According to r²SCAN-D4//ωB97X-D3(BJ), the gas-phase oxidative addition Rh(C2H4)(acac) + H2O → RhH(C2H4)(acac)(OH) (acac: acetylacetonate) (remark: the same calculation in ωB97M-V missed its lab check on transition metals' reaction enthalpies; a species has a lower, rearranged form) has a reaction enthalpy at 298 K of -61.4 kJ/mol.
At the DFT-HSE06 level, W-site Ru in free-standing 2H-WS2 single layer (remark: a hybrid suits the metal reservoir poorly; a lower bound, as the guest's own compounds aren't counted; not checked against measurements) shows a formation energy when neutral (W-rich, with Ru from hcp Ru) of 2.75 eV and a formation energy when neutral (S-rich, with Ru from hcp Ru) of 0.01 eV.
At the r²SCAN+rVV10 level, the etch step *MoO + *O → MoO2(g) (the Mo is an adatom, and takes O from the terrace) on Mo(110) with 3.6 O per nm² on its terrace (1.12 nm² cell) (remark: not checked against measurements; the open-shell product is less sure) shows a reaction energy (to the separated products) of 6.44 eV and a desorption energy of the gaseous product of 6.60 eV.
According to RPBE on rescaled rev-vdW-DF2 geometries, Mo in place of one Pd atom in the top plane of the Pd(100) surface (remark: the same calculation in rev-vdW-DF2 missed its lab check on pure metals) has a substitution energy (Mo taken from solid Mo, Pd returned to solid Pd) of -0.17 eV and a segregation energy (from the like site 3.9 Å deep, negative if this site is favored) of 0.98 eV.
According to harmonic transition-state theory on rev-vdW-DF2, the elementary step SiN(C(CH3)(NCH3))(CH3)* → Si* + Me-amd* over Rh(111) (Me-amd: N,N'-dimethylacetamidinate) (remark: this method missed its lab check on barriers) has a log10 of the forward rate constant in s⁻¹ (200 °C) of 9.7, a log10 of the forward rate constant in s⁻¹ (300 °C) of 10.2, a log10 of the forward rate constant in s⁻¹ (400 °C) of 10.6 and a log10 of the backward rate constant in s⁻¹ (300 °C, per site at unit coverages) of 9.0.
At the HSE06-D3(BJ)//r²SCAN+rVV10 level, the etch reaction LaCl3(s) + pyridine(g) → LaCl3(py)(g) (py = pyridine) of LaCl3 in its bulk form (space group P63/m) (remark: only r2SCAN+rVV10 has a lab check's verdict) shows an overall reaction energy per atom removed of 2.24 eV.
At the ωB97M-V/SMD//B3LYP-D4 level, the sixth transition state in the aqueous cleavage of the Si-N bond of SiF3-NHSiH3 (a cluster model of silicon nitride) by water (helped by H2PO4⁻) (3 further explicit waters, etchant at 1 mol/L, associative path; at this point: Si-O forms) shows a Si-N Wiberg bond order (bond to the leaving group) of 0.46, an intrinsic atomic orbital charge on the central Si of 1.98 e, an intrinsic atomic orbital charge on the leaving N of -0.95 e and a Si-O Wiberg bond order (forming bond) of 0.08.
According to PBE0-D3(BJ)/SMD//B3LYP-D4 with no outer waters, the aqueous equilibrium [GeF3(OH)2]⁻ + HF ⇌ [GeF4(OH)(H2O)]⁻ (remark: not checked against measurements, and ωB97M-V/SMD's mean absolute error on binding constants is 8.1 log units) has a log10 of the equilibrium constant at 25 °C of 2.7.
According to HSE06 (relaxed in HSE06), substitutional N at the O site in amorphous InGaZnO4 (first shell of the O site before the defect is introduced: Ga at 1.92 Å, Zn at 1.94, 1.99 and 2.06 Å) (remark: a learned potential made the glass; not checked against measurements, and a related check on crystals missed; one site in one model) has an effective correlation energy U of -0.31 eV.
At the DFT-HSE06 level, O vacancy with 2 added F atoms near the amorphous SiO2/amorphous InGaZnO4 interface (depth in a-InGaZnO4 = 1.3 Å, relative to interface 1) (remark: one site in one model; shallow levels aren't counted) shows a stable charge across the gap of amorphous InGaZnO4 of 0.00 e.
At the ωB97M-V/SMD//B3LYP-D4 level, the aqueous cleavage of the Ge-Si bond of GeH-Si at a corner of a ten-atom cage cut from silicon and capped with H, as on a (111) face, with Si elsewhere (a cluster model of SiGe) by OH⁻ (3 further explicit waters, etchant at 1 mol/L, direct path with no adduct) (remark: this method missed its lab check) shows an electronic energy of the reactant complex relative to the separated reactants of -27.1 kJ/mol, an electronic energy of the intermediate relative to the separated reactants (with the bond broken and a new group on the center) of 45.6 kJ/mol, an electronic energy of the second transition state relative to the separated reactants (H transfer) of 80.8 kJ/mol and an electronic energy of the product complex relative to the separated reactants of -6.8 kJ/mol.
According to RPBE//rev-vdW-DF2, IrF3 adsorbed on the Al/Ir termination of IrAl(110) (remark: the same calculation in rev-vdW-DF2 missed its lab check) has an adsorption energy (negative if bound) of -4.26 eV and a formation energy (against Ir(s), HF(g) and H2(g)) of 0.66 eV.
According to r²SCAN-D4//ωB97X-D3(BJ), the gas-phase ion-pair formation e⁻ + SeCl → Se⁺ + Cl⁻ + e⁻ (remark: not checked against measurements) has a thermochemical threshold energy at 0 K of 9.06 eV.
According to rev-vdW-DF2//PBE0-D3(BJ), the gas-phase reaction Si(CH3)3(OH) → Si(CH2)(CH3)2 + H2O (remark: the same calculation in ωB97M-V missed its lab check on main-group barriers; the saddle lies below the separated products) has an activation enthalpy at 298 K (one step) of 278.2 kJ/mol.
At the DFT-r2SCAN level, a single La interstitial in H-free a-SiOC containing 9% C (for q = 0, averaged over cells with only the lowest-energy site of each counted) (remark: the glass is a bond-switching model) shows a Bader charge of La of 1.87 e and a net spin moment of 1 μB.
At the ωB97M-V//ωB97X-D3(BJ) level, gas-phase SeHBr fragmenting into SeBr and atomic hydrogen (remark: not checked against measurements) shows a bond dissociation energy at 0 K of 2.95 eV.
At the DFT-r2SCAN level, Cr interstitial at the perfect screw dislocation in Si (space group Fd-3m) (Burgers vector 1/2⟨110⟩, line along ⟨110⟩, core structure: glide set, reconstructed with a double period, one defect per 15.4 Å of line) shows a distance from Cr to its nearest atom (at the core, charge +1) of 2.66 Å, a Löwdin charge of Cr (at the core, charge +1) of 0.79 e, a Hirshfeld moment of Cr (at the core, charge +1) of 3.89 μB, a distance of its best site from the core's centre (charge +1) of 1.3 Å and an excess Voronoi volume of its best site in the clean core (charge +1) of 4.7 %.
According to ωB97M-V/SMD//B3LYP-D4, the aqueous cleavage of the Ge-N bond of Ge(OH)3-NH2 (a cluster model of the oxidised surface of a nitride of Ge) by HF2⁻ (3 further explicit waters, etchant at 1 mol/L, associative path) (remark: this method missed its lab check) has a Gibbs energy of the product complex relative to the separated reactants (25 °C) of -19.2 kJ/mol.
At the ωB97M-V//ωB97X-D3(BJ) level, gaseous Mo(NtBu)Cl2 (name: (tert-butylimido)dichloromolybdenum) (remark: the singlet is spin-contaminated, so the true gap is probably about twice this) shows an electronic energy of the singlet relative to the triplet of 0.25 eV.
According to r²SCAN+rVV10, lone Sb atom on a substrate-free pristine 1H-WS2 single layer (remark: this method missed its lab check) has a binding energy (at its deepest site, against the free atom, positive if bound) of 0.23 eV, an energy relative to the free atom (at the transition state for passing through) of 7.81 eV, an energy relative to bulk Sb (at its deepest site) of 2.56 eV and an energy relative to bulk Sb (at the transition state for passing through) of 10.60 eV.
According to RPBE//rev-vdW-DF2, SiI2 adsorbed on the Ni/Si termination of NiSi(111) (remark: the same calculation in rev-vdW-DF2 missed its lab check; the surface itself rearranges; a bond is so stretched that an adsorbate may be little more than its pieces; some starts fell apart, so it may be short-lived) has an adsorption energy (negative if bound) of -1.81 eV and a formation energy (against HI(g), SiH4(g) and H2(g)) of -1.83 eV.
At the rev-vdW-DF2 level, Mo(CO)3* → Mo(CO)2* + CO* on the Mo/N-terminated β-Mo2N(001) surface (remark: the saddle has no imaginary mode on a rigid slab) shows a Mo-C distance in the transition state (breaking bond) of 2.71 Å, a net Bader charge on the adsorbate in the transition state of -2.03 e and a zero-point correction to the forward barrier of -0.03 eV.
According to HSE06 ΔSCF on r²SCAN+rVV10 geometries, a C atom (bonded to 3 C and Ir) of gaseous (1,5-cyclooctadiene)(ethylcyclopentadienyl)iridium (Ir(EtCp)(cod)) (isolated molecule) (remark: its lab check passed, but lacked some of these elements) has a core-level C 1s binding energy (from the vacuum level, calibrated to one measured line) of 290.28 eV and a core-level C 1s binding-energy shift (relative to C bonded to 4 H in gaseous CH4) of -0.56 eV.
According to DFT-PBEsol, monoclinic (P21/c) ZrO2 with La on 6.25% and Si on 3.12% of cation sites and compensating vacancies on 1.56% of O sites (relaxed lattice parameters and positions (zero stress), one Zr29La2SiO63 SQS, no configurational averaging) (remark: not checked against measurements; the monoclinic phase is strongly distorted) has a shortest edge of the pseudocubic cell of 5.183 Å, a middle edge of the pseudocubic cell of 5.221 Å and a longest edge of the pseudocubic cell of 5.348 Å.